Calculated properties

At the DFT-HSE06 level, In on a lattice site in C (#227) (lowest-energy structure taken separately for each charge) shows a change in formation energy at a hydrostatic volume change of -1.5% (charge +1, Fermi level at the valence band top) of 699 meV, a change in formation energy at a hydrostatic volume change of +1.5% (charge +1, Fermi level at the valence band top) of -683 meV, a change in formation energy at -2% biaxial strain in the (001) plane in the most favourable orientation (charge +1, Fermi level at the valence band top) of 1639 meV, a change in formation energy at +2% biaxial strain in the (001) plane in the most favourable orientation (charge +1, Fermi level at the valence band top) of -1444 meV and a change in formation energy at -1% strain under uniaxial stress along [110] in the most favourable orientation (charge +1, Fermi level at the valence band top) of 409 meV.
According to ωB97M-V/SMD//B3LYP-D4 with no outer waters, [CeF(OH)(H2O)5]⁺ dissolved in water (distorted capped trigonal prismatic, doublet) has a HOMO energy of -8.361 eV, a LUMO energy (may be a diffuse state) of 0.314 eV, a continuum solvation energy of -405.8 kJ/mol and a dipole moment (about the center of mass) of 6.84 D.
According to HSE06-D3(BJ)//r2SCAN+rVV10, the reaction Co(NH3)* + NH3(g) → Co(NH3)2* at a top Co atom (originally bonded to 5 Cl) on (10-14) CoCl2 surface (1.49 nm² supercell) (remark: not checked against measurements) has a reaction energy of the ligand's uptake of -0.73 eV.
According to r2SCAN+rVV10, the etch step (*Si)3Si• + CHF3(g) → (*Si)3SiF + CHF2(g) (the dangling bond taking F from CHF3) on Si(111), with one H on each top Si atom (1.15 nm² cell) has a zero-point correction to the activation barrier (from the adsorbed state) of -0.08 eV, a zero-point correction to the transition-state energy (relative to the separated reactants) of -0.07 eV, a zero-point correction to the adsorption energy before reaction of 0.01 eV and a zero-point correction to the reaction energy (from the separated reactants to the separated products) of -0.09 eV.
At the r2SCAN on r2SCAN+rVV10 geometries level, the reaction Si-N + HF → Si-F + H-N of one molecule with one Si-N bond in amorphous-phase Si2N2O (for cleavage of one 1.75 Å bond selected for a low transition-state energy, where the attacked Si has 4 N neighbors and the departing N has 3 Si neighbors, with angles of 115° and 154° to the bond at that N) (remark: the same calculation in r2SCAN+rVV10 missed its lab check on reaction energies; a learned potential made the glass; the attacked bond doesn't fully break) shows a reaction energy (from the free gas and the empty glass, negative if favourable) of -0.08 eV.
According to ωB97X-D3(BJ), gaseous InH2(OiPr)⁻ (doublet, anion of: dihydrido(isopropoxo)indium) has a Hirshfeld charge on the In atom of -0.01 e, a Hirshfeld charge on each lone H on the central In of -0.22 e, a Hirshfeld charge on the isopropoxo ligand of -0.54 e, a Hirshfeld spin population on the In atom of 0.76, a lowest Hirshfeld spin population on one lone H on the central In of 0.07 and a highest Hirshfeld spin population on one lone H on the central In of 0.08.
At the r2SCAN ΔSCF on r2SCAN+rVV10 geometries level, an N atom (bonded to 2 H, and to 2 Ir of the surface) of intact adsorbed NH2 on adsorbate-free Ir (111) facet (surface coverage 0.98 nm⁻²) (remark: not checked against measurements) shows a core-level N 1s binding-energy shift (relative to N bonded to 3 H in gaseous NH3, after adding the adsorbate-free surface's work function) of -1.55 eV, an initial-state part of the N 1s shift (relative to N bonded to 3 H in gaseous NH3, after adding the adsorbate-free surface's work function) of 3.22 eV and a final-state (screening) part of the N 1s shift (relative to N bonded to 3 H in gaseous NH3, after adding the adsorbate-free surface's work function) of -4.77 eV.
At the r2SCAN with spin–orbit coupling + Boltzmann transport with a constant relaxation time level, the yttrium aluminum silicide YAl2Si2 (#164) (r2SCAN-relaxed structure) (remark: the same calculation in r2SCAN missed its lab check on Hall coefficients for a constant mean free path; so anisotropic that a polycrystal's value can lie far from the mean) shows an ordinary weak-field Hall coefficient at 295 K (negative if electron-like) (field along a) of -1.71 ×10⁻¹⁰ m³/C, an ordinary weak-field Hall coefficient at 295 K (negative if electron-like) (field along c) of -2.09 ×10⁻¹⁰ m³/C and an ordinary weak-field Hall coefficient at 295 K (negative if electron-like) (averaged over directions) of -1.84 ×10⁻¹⁰ m³/C.
According to RPBE//r2SCAN+rVV10, the reaction ZnCl2(DME)* + 2 H* (on O) → Zn vacancy holding 2 H + ZnCl2(DME)(g) (DME = 1,2-dimethoxyethane) at a top Zn atom (originally bonded to 3 O) on bare wurtzite ZnO(10-10) (1.34 nm² cell) (remark: not checked against measurements; a state may be metastable) has a desorption energy of the etch product of 1.17 eV.
According to B2GP-PLYP-D3(BJ)//ωB97X-D3(BJ), the gas-phase dissociative ionization e⁻ + SnCl3(NC4H8) → SnCl3 + NC4H8⁺ (rearranged) + 2 e⁻ (ligand: pyrrolidino) (remark: not checked against measurements) has a thermochemical threshold energy at 0 K of 7.73 eV.
At the HSE06+rVV10 on r2SCAN+rVV10 geometries level, one Li atom on free-standing monolayer h-BN with a 21.8° tilt boundary of pentagons and heptagons, with N-N bonds (where it lands from above, in a periodic sheet of 96 atoms) (remark: the cell has a second, opposite boundary) shows a highest filled level relative to the vacuum (on the atom's side) of -2.88 eV and a lowest empty level relative to the vacuum (on the atom's side) of -2.16 eV.
At the binary-encounter-Bethe (BEB) theory on Hartree-Fock orbitals with an ωB97M-V threshold level, gaseous SnMe2 (name: dimethyltin) (remark: not checked against measurements) shows a total electron-impact ionization cross section at 8 eV of 0.00533 Å², a total electron-impact ionization cross section at 10 eV of 0.690 Å², a total electron-impact ionization cross section at 12 eV of 1.56 Å², a total electron-impact ionization cross section at 15 eV of 2.75 Å², a total electron-impact ionization cross section at 20 eV of 5.40 Å² and a total electron-impact ionization cross section at 30 eV of 8.58 Å².
According to transition-state theory on RPBE//r2SCAN+rVV10, the reaction Cl* + H* → HCl(g) (recombinative desorption) at neighbouring atoms of two dimers in one row (Si-Cl and Si-H) on Si0.75Ge0.25(001)-(2×1) at the Si in-plane lattice parameter (ε = −1.0%), otherwise clean (2.36 nm² supercell) (remark: r2SCAN+rVV10 missed its lab check on barriers; one random arrangement of the alloy; the products lie above the transition state; the saddle may be that of another motion) has a log10 of the rate constant of crossing the barrier in s⁻¹ (400 °C) of -1.2, a log10 of the rate constant of crossing the barrier in s⁻¹ (600 °C) of 2.4, a log10 of the rate constant of crossing the barrier in s⁻¹ (800 °C) of 4.7 and a log10 of the rate constant of crossing the barrier in s⁻¹ (1000 °C) of 6.2.
At the binary-encounter-Bethe (BEB) theory on Hartree-Fock orbitals with an ωB97M-V threshold level, gaseous SiH2FCl (name: chlorofluorosilane) (remark: not checked against measurements) shows a total electron-impact ionization cross section at 100 eV of 6.98 Å², a total electron-impact ionization cross section at 200 eV of 5.64 Å², a total electron-impact ionization cross section at 500 eV of 3.37 Å² and a total electron-impact ionization cross section at 1000 eV of 2.05 Å².
At the scalar-relativistic r2SCAN level, the S–Ta pair (neutral atoms, isolated) (lowest state identified, negative values mean the tantalum end is negative) shows a dipole moment (1.2 Å apart) of -1.12 D, a dipole moment (1.3 Å apart) of -0.54 D, a dipole moment (1.4 Å apart) of 0.36 D, a dipole moment (1.5 Å apart) of 0.95 D, a dipole moment (1.6 Å apart) of 1.40 D and a dipole moment (1.8 Å apart) of 2.18 D.
At the transition-state theory on r2SCAN+rVV10 (no better than guessing on published processes) level, the initial uptake of MoOCl4 after the inhibitor (dimethylamino)trimethylsilane (100 Pa; a layer with a one-molecule gap in each cell wherever it stays) on bare Mo(110) versus amorphous SiO2 with 4.1 OH per nm² (precursor at 10 Pa) (remark: this method missed its lab check on sticking probabilities; first steps on ideal surfaces, not a film's selectivity; one patch of a glass that a learned potential made; the slab has a lower form; this approach missed its lab check on selectivity; uptake on Mo(110) may be too high) shows a log10 of the uptake rate on Mo(110) over that on SiO2 (250 °C) of 7.3.
At the HSE06-D3(BJ)//r2SCAN+rVV10 level, the etch step *Al + *OH + HCl(g) → *Al-Cl + H2O(g) (HCl turning OH into H2O) on AlN(10-10) surface with one OH on every surface Al atom and one H on every surface N atom (cell area 0.93 nm²) (remark: not checked against measurements; a higher saddle may lie on the way; the saddle covers only a later part of the step; the surface is metastable, as it has a lower form) shows an activation barrier (from the start of the path) of 0.58 eV and a transition-state energy (relative to the separated reactants) of -0.18 eV.
At the DFT-r2SCAN level, an O atom (bonded to 1 In, 2 Ga and 1 Zn; to 1 In and 2 Ga without the defect; 3.12 Å from the defect) at interstitial H (charge +1; as a hydroxyl; nearest metals Zn at 2.6 Å, In at 2.7 Å, In at 2.8 Å, Ga at 3.2 Å and Ga at 3.2 Å) in low-density amorphous InGaZnO4 (5.53 g/cm³) (remark: such values missed their lab check; a learned potential made the glass; includes a lasting rearrangement of the glass) shows a quadrupole coupling C_Q of ¹⁷O of 4.51 MHz and a field-gradient asymmetry η of 0.66.
According to DFT (LDA), a van der Waals stack of 5 MoS2 monolayers arranged as AbA BaB AbA BaB AbA (stacking notation starts at the bottom, capitals mark anions) (remark: not checked against measurements; the LDA lacks long-range dispersion) has an interlayer binding energy (per interface) of 12.86 meV/Å².
According to LAK on r2SCAN geometries, a Ga atom (bonded to 4 O; 3.97 Å from the defect) at an O vacancy holding one H (charge +1; as H on metal; the missing O was bonded to 2 Ga and 1 Zn; nearest metals Ga at 1.7 Å, Zn at 1.9 Å, Ga at 2.1 Å, Ga at 2.9 Å and In at 3.5 Å) in a-In–Ga–Zn–O with cation ratio In:Ga:Zn = 1:3:2 (remark: such values missed their lab check; a learned potential made the glass; the sign means little, as η is near 1) has a quadrupole coupling C_Q of ⁷¹Ga of -14.7 MHz.
At the optB88-vdW//rev-vdW-DF2 level, the surface reaction CH3CHNHCH3_ads → CH3CNHCH3_ads + H_ads on NiSi(111), Ni/Si termination (remark: not checked against measurements) shows a reaction energy (each species adsorbed separately) of -0.10 eV.
According to PBEsol on HSE06 geometries, interstitial H next to interstitial O in β-Si3N4 (P63/m) (charge 0, spin 1/2, about C1 symmetry, nucleus: H with 1 O at 0.97 Å, part of the defect, 0.97 Å from the atom with the most spin) (remark: this charge is never the stable one) has an isotropic ¹H hyperfine coupling a of -34.0 MHz, an axial ¹H hyperfine coupling b (A∥ = a + 2b) of 27.1 MHz and a net spin on the atom (in its Voronoi cell) of 0.022 electrons.
At the DFT (LDA) level, rutile-phase TiO2 (P42/mnm phase, (111) film, biaxial strain of 0%) (remark: not checked against measurements) shows a strain energy relative to the stress-free cell of 0.0 meV per formula unit and a mean in-plane stress (positive if tensile) of 0.0 GPa.
At the r2SCAN+rVV10 level, a hexagonal wurtzite AlN(0001) slab between the Ti-terminated (111) surfaces of two TiN electrodes shorted together (12 cation planes thick, rock-salt TiN strained to fit the film, abrupt single-domain model, at the interface that the polarization points away from) (remark: not checked against measurements) shows an areal density of contacts from the film's N to the electrode's Ti of 12.0 per nm², a shortest length of contacts from the film's N to the electrode's Ti of 2.04 Å, a mean length of contacts from the film's N to the electrode's Ti of 2.04 Å, an areal density of contacts from the film's Al to the electrode's Ti of 36.0 per nm², a shortest length of contacts from the film's Al to the electrode's Ti of 3.17 Å and a mean length of contacts from the film's Al to the electrode's Ti of 3.17 Å.
At the DFT (LDA) level, a vdW heterobilayer with MoSe2 as the bottom layer and H-WSTe as the top layer (S-W-Te, S at the interface) in AbA CbC registry (stacking listed bottom to top, anions in uppercase, layers strained to a common in-plane lattice constant) (remark: not checked against measurements) shows an energy relative to AbA BaB stacking of 17.74 meV per unit cell, an interlayer spacing between the facing atomic planes of 2.979 Å, an electrostatic potential step (vacuum above minus below) of 1309.6 mV, an interlayer shear mode of rigid layers of 15.1 cm-1 and an interlayer breathing mode of rigid layers of 25.0 cm-1.
According to DFT-PBEsol, the titanium nitride TiN (#225) (under equibiaxial tensile strain in the (100) plane, relaxed along the normal) (remark: past the first instability in r2SCAN) has a mean in-plane true stress (at 6% biaxial strain) of 29.5 GPa, a mean in-plane true stress (at 8% biaxial strain) of 34.5 GPa, a mean in-plane true stress (at 10% biaxial strain) of 38.2 GPa, a mean in-plane true stress (at 12% biaxial strain) of 40.6 GPa, a mean in-plane true stress (at 14% biaxial strain) of 41.6 GPa and a mean in-plane true stress (at 16% biaxial strain) of 41.8 GPa.
According to r2SCAN+rVV10, wurtzite AlN with 16.7% Zn and 16.7% Hf on the cation sublattice ((0001)-oriented film at -3% biaxial strain, single Al32Zn8Hf8N48 special quasirandom structure) (remark: not checked against measurements) has a lattice constant a of 3.117 Å and a lattice constant c of 5.186 Å.
At the RPBE level, an O vacancy near the interface of amorphous Al2O3 on amorphous In3GaZn2O8 (5.1 Å into the amorphous Al2O3 from interface 2, total charge 0, reaction: the O vacancy + H2 → 2 H on its cations) (remark: one path at one site in one model; not checked against measurements) shows a forward barrier of 0.97 eV, a reverse barrier of 1.33 eV and a reaction energy (final less initial state) of -0.35 eV.
At the r2SCAN+rVV10 level, Be-substituted wurtzite ZnO (50% cation-site substitution) (zero external stress, single Zn24Be24O48 SQS cell, concerted ferroelectric switching via layered hexagonal geometry) shows a mean travel of the anions relative to the cations of 1.154 Å and an effective charge of an anion over its travel of -1.98 e.
At the RPBE level, rock-salt YS (#225) (remark: not checked against measurements) shows a ballistic conductance per area (across the (001) plane) of 0.685 ×10¹⁵ S/m², a ballistic conductance per area (across the (110) plane) of 0.745 ×10¹⁵ S/m², a ballistic conductance per area (across the (111) plane) of 0.766 ×10¹⁵ S/m² and a ballistic conductance per area (mean over all planes) of 0.734 ×10¹⁵ S/m².
According to HSE06//r2SCAN+rVV10, the removal of one surface atom as HfF4(g) on HF/a-HfO2 at 3.3 HF adsorbed per nm², with 6.7 OH per nm² before adsorption (1.20 nm² supercell) (remark: not checked against measurements; a rebuilt layer, which a real surface needn't reach; an upper bound; one patch of a glass that a learned potential made) has a removal energy (at the easiest site found, with any ligands taken from the surface) of 4.16 eV.
According to r2SCAN ΔSCF on r2SCAN+rVV10 geometries, a C atom (bonded to H, O and 2 C; one of 2 alike) of gaseous isopropoxodimethylaluminium dimer ([AlMe2(OiPr)]2) (isolated molecule) (remark: its lab check passed, but lacked some of these elements) has a core-level C 1s binding energy (from the vacuum level, calibrated to one measured line) of 292.42 eV, a core-level C 1s binding-energy shift (relative to C bonded to 4 H in gaseous CH4) of 1.58 eV, an initial-state part of the C 1s shift (relative to C bonded to 4 H in gaseous CH4) of 2.56 eV and a final-state (screening) part of the C 1s shift (relative to C bonded to 4 H in gaseous CH4) of -0.98 eV.